First-principles data

At the PET-MAD-S 1.6 (machine-learned potential) level, ordered Si1.5Ge0.5C (space group Cmc21) shows a vL (polycrystal) of 8.923 km/s, a speed of sound (shear waves, polycrystal) of 5.478 km/s and a Debye temperature ΘD from the average sound velocity of 762.0 K. At the MACE-MPA-0 (machine-learned potential) level, SnNb2Ti (space group F-43m) shows a vL (polycrystal) of 5.057 km/s, a speed of sound (shear waves, polycrystal) of 2.073 km/s and a Debye temperature ΘD from the average sound velocity of 266.3 K. According to HSE, RaF2 (space group Fm-3m) has a vL (polycrystal) of 3.514 km/s, a speed of sound (shear waves, polycrystal) of 1.837 km/s and a Debye temperature ΘD from the average sound velocity of 218.8 K. At the GGA-PBEsol level, TaAgCu2SSe3 (space group Cm) shows a vL (polycrystal) of 3.192 km/s, a speed of sound (shear waves, polycrystal) of 1.817 km/s and a Debye temperature ΘD from the average sound velocity of 210.2 K. According to GGA-PBEsol, Ni5Pt2Co2 (space group C2/m) has a vL (polycrystal) of 5.494 km/s, a speed of sound (shear waves, polycrystal) of 2.919 km/s and a Debye temperature ΘD from the average sound velocity of 429.5 K. According to GGA-PBEsol, CaLaPtSi (space group Pm) has a vL (polycrystal) of 3.781 km/s, a speed of sound (shear waves, polycrystal) of 1.804 km/s and a Debye temperature ΘD from the average sound velocity of 208.7 K. According to GGA-PBEsol, Mn3Co2IrSi6 (space group C2/m) has a vL (polycrystal) of 6.847 km/s, a speed of sound (shear waves, polycrystal) of 3.525 km/s and a Debye temperature ΘD from the average sound velocity of 529.8 K. At the MACE-MPA-0 (machine-learned potential) level, SnInRh2 (space group I4/mmm) (remark: doubtful: it relaxed to a cell whose proportions differ from the given one's by over 8%) shows a vL (polycrystal) of 3.753 km/s, a speed of sound (shear waves, polycrystal) of 1.343 km/s and a Debye temperature ΘD from the average sound velocity of 176.2 K. According to r²SCAN, HfS2 (space group Fd-3m) has a vL (polycrystal) of 4.019 km/s, a speed of sound (shear waves, polycrystal) of 2.404 km/s and a Debye temperature ΘD from the average sound velocity of 278.6 K. According to PET-OMat-S (machine-learned potential), In2Ir (space group Fm-3m) has a vL (polycrystal) of 3.454 km/s, a speed of sound (shear waves, polycrystal) of 1.331 km/s and a Debye temperature ΘD from the average sound velocity of 160.2 K. At the GGA-PBEsol level, AlPtTa (space group F-43m) shows a vL (polycrystal) of 4.942 km/s, a speed of sound (shear waves, polycrystal) of 2.611 km/s and a Debye temperature ΘD from the average sound velocity of 331.0 K. At the PET-OMAD-S (machine-learned potential) level, Al8Ga3InAs12 (space group Cm) shows a vL (polycrystal) of 5.111 km/s, a speed of sound (shear waves, polycrystal) of 2.863 km/s and a Debye temperature ΘD from the average sound velocity of 332.3 K. At the GGA-PBEsol level, SnNi2SeS2 (space group C2/m) shows a vL (polycrystal) of 4.206 km/s, a speed of sound (shear waves, polycrystal) of 2.203 km/s and a Debye temperature ΘD from the average sound velocity of 285.1 K. According to GGA-PBEsol, Cu3Pt6W2Mo (space group Cmmm) has a vL (polycrystal) of 4.824 km/s, a speed of sound (shear waves, polycrystal) of 2.587 km/s and a Debye temperature ΘD from the average sound velocity of 355.8 K. According to PET-OMat-S (machine-learned potential), Mo5Ta3 (space group Im-3m) has a vL (polycrystal) of 5.099 km/s, a speed of sound (shear waves, polycrystal) of 2.455 km/s and a Debye temperature ΘD from the average sound velocity of 322.2 K. At the GGA-PBEsol level, HfNbMn2 (space group P4/mmm) shows a vL (polycrystal) of 5.354 km/s, a speed of sound (shear waves, polycrystal) of 2.740 km/s and a Debye temperature ΘD from the average sound velocity of 374.9 K. According to GGA-PBEsol, Co3Fe2Mn (space group Cmmm) has a vL (polycrystal) of 6.103 km/s, a speed of sound (shear waves, polycrystal) of 3.303 km/s and a Debye temperature ΘD from the average sound velocity of 495.1 K. According to MACE-MPA-0 (machine-learned potential), In5AsP3Sb (space group P1) has a vL (polycrystal) of 4.239 km/s, a speed of sound (shear waves, polycrystal) of 2.179 km/s and a Debye temperature ΘD from the average sound velocity of 237.2 K. According to PET-OMat-S (machine-learned potential), LiTaCoAl (space group F-43m) has a vL (polycrystal) of 5.650 km/s, a speed of sound (shear waves, polycrystal) of 3.293 km/s and a Debye temperature ΘD from the average sound velocity of 460.8 K. According to PET-OMAD-S (machine-learned potential), ordered Sn0.6Si0.1Ge0.3 (space group Imm2) has a vL (polycrystal) of 3.766 km/s, a speed of sound (shear waves, polycrystal) of 2.006 km/s and a Debye temperature ΘD from the average sound velocity of 217.1 K. At the GGA-PBEsol level, SrEu3Mg4Bi8 (space group Amm2) shows a vL (polycrystal) of 2.873 km/s, a speed of sound (shear waves, polycrystal) of 1.673 km/s and a Debye temperature ΘD from the average sound velocity of 179.3 K. At the GGA-PBEsol level, GdRhSi (space group Pnma) shows a vL (polycrystal) of 4.793 km/s, a speed of sound (shear waves, polycrystal) of 2.574 km/s and a Debye temperature ΘD from the average sound velocity of 328.5 K. According to GGA-PBEsol, TaBaSbO6 (space group P312) has a vL (polycrystal) of 4.757 km/s, a speed of sound (shear waves, polycrystal) of 2.465 km/s and a Debye temperature ΘD from the average sound velocity of 328.4 K. According to MACE-MPA-0 (machine-learned potential), rocksalt TiC has a vL (polycrystal) of 10.57 km/s, a speed of sound (shear waves, polycrystal) of 6.458 km/s and a Debye temperature ΘD from the average sound velocity of 980.2 K. Experimentally, it has a longitudinal speed of sound of 10.12 km/s (ceramic, ultrasonic pulse-echo), a transverse speed of sound of 6.1 km/s (ceramic, 96% dense, pulse-echo ultrasonic) and a Debye temperature of 940 K (from elastic constants, per gram-atom of alloy).